Cr4ZrMo3N8 (Cm), -3.6% uniaxial strain along [010] by r²SCAN → computed band gap 0.00 eV
InAlN2 (P3m1) by GW (G₀W₀@PBE) → computed band gap 1.38 eV; vs observed: Al0.5In0.5N (alloy, wurtzite, P63mc): optical gap = 2.56 eV (film, sputtered on sapphire, degenerate n-type 10^20-10^21 cm-3, Burstein-Moss shifted)
InGaB2N4 (P-42m) by HSEsol → computed band gap 3.04 eV
Zn3S2Se (P2/m) by LDA → computed band gap 0.00 eV
ScTaO4 (C2/c) by PBEsol → computed band gap 3.67 eV
ordered InSe0.125S0.125Te0.75 (Cmm2, no. 35), external pressure of 1 GPa by HSE03 → computed band gap 0.00 eV
ordered Zn0.5Hg0.5S0.5Se0.5 (P3m1, no. 156), external pressure of 1.5 GPa by r²SCAN → computed band gap 0.70 eV
ScB5N6 (R32, no. 155), lattice fixed to that of AlB5N6 by LDA → computed band gap 1.93 eV
Cd2SSe (Cm), -0.5% biaxial strain in the (100) plane by PBE0 → computed band gap 2.37 eV
CsMgI3 (P63/mmc) by PBEsol → computed band gap 2.92 eV; vs observed: band gap = 4.8 eV (CsNiCl3 type, approximate value)
GaTlSSe, freestanding sheet by HSEsol → computed band gap 1.24 eV
alpha-Li2O, (001) biaxial strain, ε = +2.4% by PBE0@PBE → computed band gap 7.10 eV; vs observed: unstrained Li2O (Fm-3m): band gap = 8.0 eV (single crystal)
Ti5HfC3N3 (Pm, no. 6) by r²SCAN → computed band gap 0.00 eV
ordered Sn0.25Si0.25Ge0.5 (Pm, no. 6), +1% axial strain in the [001] direction by LDA (remark: doubtful: so small a gap may close between the k-points) → computed band gap 0.05 eV
TeSe2 (P4_32_12, no. 96), (110) biaxial strain, ε = +2% by SCAN → computed band gap 0.71 eV
ordered SnS0.5Se0.5 (P4/mmm, no. 123), lattice fixed to that of Cd2SSe by PW91 → computed band gap 0.00 eV
ordered Cd0.25Mg0.75O, freestanding sheet by HSE06 → computed band gap 3.00 eV
ordered GaP0.5Sb0.5 (R3m, no. 160) by HSEsol → computed band gap 0.00 eV
SnO2 (P3_221, no. 154) by HSE03 → computed band gap 3.15 eV; vs observed: SnO2 (tetragonal): band gap = 3.6 eV (bulk value)
ordered In0.625Al0.375P (R3m, no. 160), R3m ordering, 38% unlike pairs by PBEsol → computed band gap 1.24 eV
ordered Sn0.5Ge0.25Si0.25O2 (Cmmm, no. 65), (001) biaxial strain, ε_∥ = +4.5%, ε_⊥ = 0 by HSE06 → computed band gap 2.02 eV
NiCo3Fe4 (P4/mmm, no. 123), +0.5% axial strain in the [110] direction by WC → computed band gap 0.00 eV
cubic HfSrO3 (Pm-3m, no. 221) by PBE → computed band gap 3.84 eV; vs observed: band gap = 6.1 eV (cubic perovskite)
beta-Ga2Se3 (Cc, no. 9) by HSE06@PBE → computed band gap 1.95 eV; vs observed: band gap = 1.96 eV (β, 300 K, indirect, electroabsorption)
ordered AlP0.25Sb0.25As0.5 (I-4, no. 82) by revPBE+D3(BJ) → computed band gap 1.20 eV
CdSn2O5 (Cmcm) by GLLB-SC → computed band gap 1.91 eV
InLiCs2Br6 (P4/mmm, no. 123), P4/mmm ordering, 33% unlike pairs by PBE → computed band gap 0.32 eV
InP3O9 (Cc, no. 9), (001) biaxial strain, ε = -0.8% by PBE0@PBE → computed band gap 7.11 eV; vs observed: unstrained InP3O9 (phase not stated): band gap = 5.6 eV
Ga8Te3Se3S2 (Pm) by HSE06@PBE → computed band gap 1.14 eV
AlGa3In2N6 (P3m1, no. 156) by HSE06@PBE → computed band gap 1.62 eV
Sc2LuLaO6 (P-3m1, no. 164), (0001) biaxial strain, ε = -0.5% by HSE06 → computed band gap 4.86 eV
PtHfS4 (P2/m, no. 10) by HSE06 → computed band gap 1.34 eV